{"compound": "titanium disilicide", "space_group": "Fddd, no. 70", "system": "freestanding NW (wire axis ∥ [100], D = 2.03 nm), with a the shortest axis and c the longest, 111 atoms per repeat, as Ti37Si74, 300 K, current along the wire", "method": "r²SCAN", "remark": "not checked against measurements", "ballistic conductance [G₀]": 20.2, "ballistic conductance per cross-sectional area [×10¹⁵ S/m²]": 0.481, "ratio to the bulk's ballistic conductance per area": 0.719, "ratio to the bulk's conductivity (at the same constant relaxation time)": 0.405}